1. orthorhombic Sr$_4$CaCl$_{10}$ (space group Immm, No. 71), neutral Ca self-interstitial, simulation box of 30 atoms: PBEsol largest displacement of a host atom 0.189 angstrom
2. orthorhombic Ga$_2$Al$_2$N$_3$P (space group Pmm2, No. 25), neutral Al vacancy defect (next to 2 N), simulation box of 32 atoms: LDA largest displacement of a host atom 0.503 angstrom
3. hexagonal TaNbN$_2$ (space group P$\bar{6}$m2, No. 187), neutral N self-interstitial, simulation box of 32 atoms: PBE largest displacement of a host atom 0.624 angstrom
4. CsCl-type IrGa (space group Pm$\bar{3}$m, No. 221), neutral interstitial C, simulation box of 32 atoms: PBEsol largest displacement of a host atom 0.316 angstrom